Calculated properties

Compound & Symmetry & Functional & Result \\
\hline
AgGa$_{3}$P$_{2}$Te$_{2}$ & P$\bar{4}$m2 & HSE06 & computed minimum vertical gap between the valence and conduction bands 1.06 eV; computed energy gap including spin-orbit interaction 0.93 eV \\
thallium hafnium fluoride (TlHfF$_{5}$) & P2$_{1}$/c & r²SCAN & formation energy per atom -3.52 eV per atom \\